Computed values

compound; case; theory; remark; result
SiBr4* on Si-terminated TiSi(210) (cell axes b < c < a); -; rev-vdW-DF2; -; "shortest bond from adsorbate Br to surface Ti 2.76 Å; longest Br-Si bond length within the adsorbate 2.29 Å"
HBr adsorbate on the Ti-terminated face of bare TiN(111); molecular adsorption, coverage 1.08 nm⁻²; vdW-DF2; at best metastable, as a reacted form is lower in r2SCAN+rVV10; shortest bond from adsorbate Br to surface Ti 2.74 Å
HBr adsorbed on Si/Ti-terminated C54-TiSi2(131) (axes a < b < c); -; rev-vdW-DF2; some starts fell apart, so it may be short-lived; "shortest bond from adsorbate Br to surface Ti 2.89 Å; Br-H bond length within the adsorbate 1.46 Å"